Calculated properties

When SrCuMnS3 (P21/m) is calculated with r2SCAN, the plasma energy is 0.88 eV, the RMS Fermi velocity is 1.29 ×10⁵ m/s, the product of electrical resistivity ρ and carrier mean free path λ is 91.0 ×10⁻¹⁶ Ω m², the minimum plasma frequency is 0.46 eV, the largest intraband plasma frequency is 1.25 eV and the resistivity scaling figure of merit ρλ for the best axis is 49.9 ×10⁻¹⁶ Ω m².

We ran r2SCAN on monoclinic Hf2Sc2N3 (C2/m, No. 12) and found that its plasma energy is 3.22 eV, its RMS Fermi velocity is 4.35 ×10⁵ m/s, its product of electrical resistivity ρ and carrier mean free path λ is 21.5 ×10⁻¹⁶ Ω m², its minimum plasma frequency is 2.57 eV, its largest intraband plasma frequency is 3.59 eV and its resistivity scaling figure of merit ρλ for the best axis is 17.6 ×10⁻¹⁶ Ω m².

We ran r2SCAN on rhombohedral Ni3Cu3Se8 (R-3m, No. 166) and found that its plasma energy is 3.27 eV, its RMS Fermi velocity is 3.72 ×10⁵ m/s, its product of electrical resistivity ρ and carrier mean free path λ is 18.0 ×10⁻¹⁶ Ω m², its minimum plasma frequency is 3.04 eV, its largest intraband plasma frequency is 3.38 eV and its resistivity scaling figure of merit ρλ for the best axis is 16.8 ×10⁻¹⁶ Ω m².

When orthorhombic InAuAg2Ba (Imm2, No. 44) is calculated with r2SCAN, the plasma energy is 4.88 eV, the RMS Fermi velocity is 8.01 ×10⁵ m/s, the product of electrical resistivity ρ and carrier mean free path λ is 17.0 ×10⁻¹⁶ Ω m², the minimum plasma frequency is 4.01 eV, the largest intraband plasma frequency is 5.34 eV and the resistivity scaling figure of merit ρλ for the best axis is 14.4 ×10⁻¹⁶ Ω m².

When CaYAu2 (P4/mmm) is calculated with r2SCAN, the plasma energy is 6.05 eV, the RMS Fermi velocity is 7.17 ×10⁵ m/s, the product of electrical resistivity ρ and carrier mean free path λ is 10.3 ×10⁻¹⁶ Ω m², the minimum plasma frequency is 6.02 eV, the largest intraband plasma frequency is 6.11 eV and the resistivity scaling figure of merit ρλ for the best axis is 10.1 ×10⁻¹⁶ Ω m².

We ran r2SCAN on tetragonal Zn4Sr3Ba (P4/mmm, No. 123) and found that its plasma energy is 4.20 eV, its RMS Fermi velocity is 5.56 ×10⁵ m/s, its product of electrical resistivity ρ and carrier mean free path λ is 16.8 ×10⁻¹⁶ Ω m², its minimum plasma frequency is 4.01 eV, its largest intraband plasma frequency is 4.29 eV and its resistivity scaling figure of merit ρλ for the best axis is 16.3 ×10⁻¹⁶ Ω m².

When monoclinic ZnAu2Sr8 (C2/m, No. 12) is calculated with r2SCAN, the plasma energy is 2.10 eV, the RMS Fermi velocity is 2.62 ×10⁵ m/s, the product of electrical resistivity ρ and carrier mean free path λ is 31.8 ×10⁻¹⁶ Ω m², the minimum plasma frequency is 1.70 eV, the largest intraband plasma frequency is 2.40 eV and the resistivity scaling figure of merit ρλ for the best axis is 24.4 ×10⁻¹⁶ Ω m².

We ran r2SCAN on La3Rh2Cu2Ge4 (Immm) and found that its plasma energy is 3.21 eV, its RMS Fermi velocity is 3.88 ×10⁵ m/s, its product of electrical resistivity ρ and carrier mean free path λ is 19.5 ×10⁻¹⁶ Ω m², its minimum plasma frequency is 3.07 eV, its largest intraband plasma frequency is 3.30 eV and its resistivity scaling figure of merit ρλ for the best axis is 17.9 ×10⁻¹⁶ Ω m².

When tetragonal SnPd4Mg5 (P4/mmm, No. 123) is calculated with r2SCAN, the plasma energy is 6.35 eV, the RMS Fermi velocity is 8.79 ×10⁵ m/s, the product of electrical resistivity ρ and carrier mean free path λ is 12.1 ×10⁻¹⁶ Ω m², the minimum plasma frequency is 5.69 eV, the largest intraband plasma frequency is 6.66 eV and the resistivity scaling figure of merit ρλ for the best axis is 10.6 ×10⁻¹⁶ Ω m².

When hexagonal Sn3AuNa2 (P63/mmc, No. 194) is calculated with r2SCAN, the plasma energy is 1.92 eV, the RMS Fermi velocity is 5.10 ×10⁵ m/s, the product of electrical resistivity ρ and carrier mean free path λ is 73.2 ×10⁻¹⁶ Ω m², the minimum plasma frequency is 1.77 eV, the largest intraband plasma frequency is 1.99 eV and the resistivity scaling figure of merit ρλ for the best axis is 71.2 ×10⁻¹⁶ Ω m².

When orthorhombic PdV12Si3 (Pmmm, No. 47) is calculated with r2SCAN, the plasma energy is 2.13 eV, the RMS Fermi velocity is 1.51 ×10⁵ m/s, the product of electrical resistivity ρ and carrier mean free path λ is 18.6 ×10⁻¹⁶ Ω m², the minimum plasma frequency is 2.04 eV, the largest intraband plasma frequency is 2.19 eV and the resistivity scaling figure of merit ρλ for the best axis is 18.2 ×10⁻¹⁶ Ω m².

We ran r2SCAN on monoclinic Mn5C2 (C2/c, No. 15) and found that its plasma energy is 2.05 eV, its RMS Fermi velocity is 2.16 ×10⁵ m/s, its product of electrical resistivity ρ and carrier mean free path λ is 26.3 ×10⁻¹⁶ Ω m², its minimum plasma frequency is 1.69 eV, its largest intraband plasma frequency is 2.33 eV and its resistivity scaling figure of merit ρλ for the best axis is 21.7 ×10⁻¹⁶ Ω m².

We ran r2SCAN on orthorhombic In4IrCa (Cmcm, No. 63) and found that its plasma energy is 4.55 eV, its RMS Fermi velocity is 6.71 ×10⁵ m/s, its product of electrical resistivity ρ and carrier mean free path λ is 16.8 ×10⁻¹⁶ Ω m², its minimum plasma frequency is 3.81 eV, its largest intraband plasma frequency is 5.57 eV and its resistivity scaling figure of merit ρλ for the best axis is 11.3 ×10⁻¹⁶ Ω m².

When Y6Mg23Ga (Fm-3m) is calculated with r2SCAN, the plasma energy is 2.47 eV, the RMS Fermi velocity is 3.49 ×10⁵ m/s and the product of electrical resistivity ρ and carrier mean free path λ is 30.8 ×10⁻¹⁶ Ω m².

When hexagonal V3CsF9 (P6/mmm, No. 191) is calculated with r²SCAN+U, the plasma energy is 1.15 eV, the RMS Fermi velocity is 1.53 ×10⁵ m/s, the product of electrical resistivity ρ and carrier mean free path λ is 65.9 ×10⁻¹⁶ Ω m², the minimum plasma frequency is 0.64 eV, the largest intraband plasma frequency is 1.76 eV and the resistivity scaling figure of merit ρλ for the best axis is 28.7 ×10⁻¹⁶ Ω m².

When Ga7Sn (I4/mmm) is calculated with r2SCAN, the plasma energy is 10.98 eV, the RMS Fermi velocity is 15.8 ×10⁵ m/s, the product of electrical resistivity ρ and carrier mean free path λ is 6.69 ×10⁻¹⁶ Ω m², the minimum plasma frequency is 10.39 eV, the largest intraband plasma frequency is 11.27 eV and the resistivity scaling figure of merit ρλ for the best axis is 6.32 ×10⁻¹⁶ Ω m².